Formula	Symmetry	System	Method	Remark	E_vac − EF [eV]
Pd3 Pt4 Ru1(100) surface	I4/mmm, no. 139	3.9-Å-thick slab	r²SCAN	-	5.41
Pu	Fddd	(010) surface, 9.7 Å film	r2SCAN+SOC	-	3.15
TiPdP	Pnma	(001) surface, 10.9 Å film	r²SCAN	-	3.83
Cu1 Mn4 Ti5(101) surface	P4/mmm, no. 123	11.6-Å-thick slab	PBEsol	-	3.70
La5 Mg6 Sr1	-	(001) surface slab, ~8 Å thick ({110} of the parent cubic lattice)	PBEsol	-	3.37
Ti5IrGa2	I4/mmm	(100) surface, 11.3 Å film	LDA	-	4.38
As1 Pt1 Sr1	-	(11-20) surface slab, ≈11-Å-thick layer with the outermost Sr substituted by Ca, indices in the ordered crystal's lattice basis	PBEsol	-	4.13
Ga2 Ir1 Pd1 Sr1(100) surface	P4/nmm, no. 129	8.7-Å-thick slab	LDA	-	3.67
Ag2 Ca4 Ga1 Zn1(11-20) surface	R-3m, no. 166	5.1-Å-thick slab	WC	-	1.86
Au1 Sb1(110) surface	Fm-3m, no. 225	4.0-Å-thick slab	BEEF-vdW	-	4.36
Ga1 Se1	-	bismuth-on-selenium substitution in a sheet, 1 of 18 replaced	mBEEF	doubtful	5.81
Al4 Co2 Pt1 Ru1	-	(11-20) surface slab, slab thickness ca. 8 Å, Miller indices {110} in the underlying cubic lattice, Si substitution at the outermost Al positions	r²SCAN	doubtful	4.87
Al3 Mo2 V2(0001) surface	R-3m, no. 166	6.1-Å-thick slab	AM05	-	4.10
Nb1 Pt3	-	(100) surface slab, ~9 Å thick, outermost Pt replaced by Pd	HSE06	-	4.66
Zr4C3P	R-3m	(11-20) surface, 6.7 Å film	vdW-DF-cx	-	3.07
Co1 S3 V1(100) surface	P2_1/m, no. 11	5.8-Å-thick slab	r2SCAN+rVV10	-	5.84